DFT results

Calculations on Hf3Se2 (space group I4/mmm) with rev-vdW-DF2 yield a formation enthalpy of -0.98 eV per atom.
Calculations on Cd2HgZnTeSe2S (space group Pm) with BEEF-vdW yield a formation enthalpy of -0.46 eV per atom.